Simulation summary

PBEsol gives a neutral In monovacancy (V_In) (site 2 of 2) in ordered In0.5Ga0.5As (P-4m2, tetragonal) (24 atoms per supercell) a calculated energy separation between the highest filled and lowest empty states of 0.000 eV.
PBE+D3(BJ) predicts that GaIn5Se4Te2 (P3m1, trigonal) has a calculated energy separation between the highest filled and lowest empty states of 0.118 eV.
HSE06 gives a neutral Sr monovacancy (V_Sr) in ordered Ba0.75Sr0.25S (Pm-3m, cubic) (32 atoms per supercell) (remark: doubtful: the step to a band edge, which was taken from another method's bands, may not hold here) a calculated energy separation between the highest filled and lowest empty states of 0.168 eV.
HSE06@PBE predicts that a substitutional Au impurity at the Hg site (Au_Hg) in a sheet of HgO4S (1 of 4 replaced) has a calculated energy separation between the highest filled and lowest empty states of 1.934 eV, a net spin magnetization integrated over the cell of 1 μ_B and a maximum site-projected spin moment of 0.450 μ_B.
PBEsol gives a neutral Ga-on-As antisite in wurtzite GaAs (P63mc) (36-atom cell) a calculated energy separation between the highest filled and lowest empty states of 0.000 eV.
r2SCAN gives AsGe11Si4 (Cm, monoclinic) (intermediate pair) a calculated energy separation between the highest filled and lowest empty states of 0.000 eV.
vdW-DF predicts that a neutral Te vacancy (site 2 of 3) in Mo2SeTe3 (P3m1) (24-atom cell) has a calculated energy separation between the highest filled and lowest empty states of 0.000 eV.
PBEsol predicts that a neutral Ge vacancy (next to 2 Ge and 2 Si) in Si2GeSn (Cm) (36-atom cell) has a calculated energy separation between the highest filled and lowest empty states of 0.000 eV.
PBEsol gives As2Co (P-1, triclinic) a calculated energy separation between the highest filled and lowest empty states of 0.094 eV.
r2SCANh+D4 predicts that ordered Ga1.5Al4.5O8N (P1, triclinic) (intermediate pair) has a calculated energy separation between the highest filled and lowest empty states of 2.933 eV, a net spin magnetization integrated over the cell of 2 μ_B and a maximum site-projected spin moment of 0.625 μ_B.
PBE gives a substitutional Hg impurity at the Cd site (Hg_Cd) in rock-salt CdS (Fm-3m, cubic) (1 of 16 replaced) a calculated energy separation between the highest filled and lowest empty states of 0.000 eV.
optB88-vdW predicts that a neutral O vacancy in antiperovskite Sr3PbO (Pm-3m) (40-atom cell) has a calculated energy separation between the highest filled and lowest empty states of 0.000 eV.
AM05 gives a substitutional C impurity at the Ge site (C_Ge) in ordered Sn0.25Si0.25Ge0.5 (P-4m2, tetragonal) (1 of 16 replaced) a calculated energy separation between the highest filled and lowest empty states of 0.000 eV.
PBE predicts that a substitutional Si impurity at the As site (Si_As) (site 2 of 6) in As3GaIn2 (P3m1, trigonal) (1 of 18 replaced) has a calculated energy separation between the highest filled and lowest empty states of 0.000 eV.
PBE gives a substitutional Sb impurity at the Te site (Sb_Te) in ordered Mg0.5Hg0.5Se0.75Te0.25 (P3m1, trigonal) (1 of 4 replaced) (remark: doubtful: the moment doesn't fit the electron count, so bands are partly filled on this k-mesh) a calculated energy separation between the highest filled and lowest empty states of 0.000 eV.
HSE06 gives P substituting for O (next to 3 Cd and 3 Mg) in Mg2CdO3 (P-3m1) (1 in 12) a calculated energy separation between the highest filled and lowest empty states of 0.000 eV.
PBE predicts that I substituting for S in Ge2STe (Cm) (under -2% of biaxial strain in the (100) plane ({0001} on the underlying hexagonal axes), 14.3% I) has a calculated energy separation between the highest filled and lowest empty states of 0.000 eV.
PBEsol predicts that Ta substituting for Nb in NbAs (I41md) (1 in 18) has a calculated energy separation between the highest filled and lowest empty states of 0.039 eV.
PBE+D3 predicts that a substitutional Se impurity at the As site (Se_As) (site 3 of 3) in ordered AlAs0.5Sb0.5 (P1, triclinic) (1 of 6 replaced) has a calculated energy separation between the highest filled and lowest empty states of 0.000 eV.
HSE06 predicts that N substituting for S in rock-salt SrS (Fm-3m) (1 in 16) has a calculated energy separation between the highest filled and lowest empty states of 2.065 eV, a net spin magnetization integrated over the cell of 1 μ_B and a maximum site-projected spin moment of 0.556 μ_B.
PBE gives a neutral P monovacancy (V_P) in Al2In2N3P (Cm, monoclinic) (32 atoms per supercell) a calculated energy separation between the highest filled and lowest empty states of 0.000 eV.
LAK gives a neutral Ga interstitial in In3Ga2AlP6 (P3m1) (36-atom cell) a calculated energy separation between the highest filled and lowest empty states of 0.000 eV.
HSE06+D3(BJ) gives a neutral Te monovacancy (V_Te) in O6TeZn3 (R3, rhombohedral) (40 atoms per supercell) a calculated energy separation between the highest filled and lowest empty states of 1.252 eV, a net spin magnetization integrated over the cell of 6 μ_B and a maximum site-projected spin moment of 0.769 μ_B.
PBE predicts that As substituting for Ge (site 4 of 4) in Ge4Si (C2/m) (1 in 24) has a calculated energy separation between the highest filled and lowest empty states of 0.000 eV.
PBEsol predicts that Ge substituting for As (6-fold site) in TaAs2 (C2/m) (12.5% Ge) has a calculated energy separation between the highest filled and lowest empty states of 0.000 eV.
PBE gives Sn3S2Se (P-3m1) (remark: doubtful: the k-points may have missed a band edge, or a crossing of bands) a calculated energy separation between the highest filled and lowest empty states of 0.159 eV.
RPBE gives Si substituting for As (site 2 of 2) in Al6P3As2Sb (P3m1) (25% Si) a calculated energy separation between the highest filled and lowest empty states of 0.000 eV.
HSE06 gives Sb2Te3 (R-3m, rhombohedral) a calculated energy separation between the highest filled and lowest empty states of 0.162 eV.
PBE+D3(BJ) gives Ge substituting for Ga (site 2 of 2) in In2GaSe3 (P1) (1 in 6) a calculated energy separation between the highest filled and lowest empty states of 0.000 eV.
PBE gives Al2AsBGa3Sb5 (P1, triclinic) a calculated energy separation between the highest filled and lowest empty states of 0.129 eV.
PBEsol gives a neutral As vacancy in NiAs2O4 (P42/mbc) (28-atom cell) a calculated energy separation between the highest filled and lowest empty states of 0.125 eV.
PBEsol+U gives Ni substituting for In in ZnInAlO4 (Imma) (1 in 4) a calculated energy separation between the highest filled and lowest empty states of 0.475 eV.